First-principles data

Mn3FeNi4 in I4/mmm / r²SCAN / bulk modulus 155 GPa
Mg5P2Te2 in #55 / r2SCAN+rVV10 / magnetization M 0.00 μB per atom
N2Se2SCl in #61 / HSE06+D3 / E_f 0.34 eV/atom
Co2N in Cmmm / r²SCAN / magnetization M 1.01 μB per atom
La4Ni2Ru in I-42d / r²SCAN / rigidity modulus 11 GPa / Young's modulus 30 GPa
Ti2O3(SO4) in C2/c / r2SCAN+rVV10 / density 3.65 g/cm^3 / energy relative to competing phases 15 meV atom⁻¹
Sc-Mg-Ag compound Sc4Mg3Ag3 in #25 / r²SCAN / E_f -0.16 eV/atom
chalcopyrite ZnGeAs2(102) surface / r²SCAN / E_surf 0.74 J/m2
Mn4NiIrAs in P4/mmm / r²SCAN / maximum spin polarization of the current over all directions 6 % / maximum altermagnetic spin splitting 1.37 eV / average altermagnetic (AM) splitting of opposite-spin bands 0.324 eV / E(lowest non-altermagnetic order) − E(lowest altermagnetic order) 5.8 meV per magnetic atom
cesium lanthanum bismuth selenide Cs3LaBi2Se6 in #12, light: 520, lifetime: 1, gap: HSE06, bands: semilocal / a photovoltaic cell's simulation (drift-diffusion, with HSE06's gap and AMSET on r2SCAN's bands) / PCE under a 520 nm laser 27.3 % / open-circuit voltage (VOC) at a laser wavelength of 520 nm 1.45 V / short-circuit current per unit incident power under 520 nm laser illumination 264 mA/W / fill factor (FF) under a 520 nm laser 71 %
Ca3Fe2B4C4As2 in #5 / r²SCAN / E_f -0.50 eV/atom
magnesium iron oxide MgFeO2 in #70 / r2SCAN+U / E_f -2.23 eV/atom